Computed values

[r2SCAN meta-GGA] Fe2Al2Si3 [P1]: mass density = 4.12 g/cm³, E_hull (compound itself excluded from the hull) = 63 meV/atom, cohesive energy of the solid = 4.55 eV atom⁻¹
[r2SCAN meta-GGA] Y₁₂Fe₅Pb [#71]: mass density = 5.55 g/cm³, E_hull (compound itself excluded from the hull) = 77 meV/atom, cohesive energy of the solid = 4.25 eV atom⁻¹, total DOS at the Fermi energy = 0.66 per eV per atom
[r2SCAN meta-GGA] CsFeMoO₅ [#19]: mass density = 3.41 g/cm³, E_hull (compound itself excluded from the hull) = 60 meV/atom, cohesive energy of the solid = 5.16 eV atom⁻¹
[r2SCAN meta-GGA] BaAuGaO₄ [#52]: mass density = 7.45 g/cm³, cohesive energy of the solid = 4.53 eV atom⁻¹